Computed values

* monoclinic Mn₂Fe₆GeAs₇ in Pm: r2SCAN meta-GGA elastic shear modulus 66 GPa, Young's modulus of elasticity 155 GPa